{"formula": "AgHg2F6", "sg": "P4_2/mnm", "xc": "DFT (r2SCAN)", "magnetization M [Bohr magnetons per atom]": 0.00}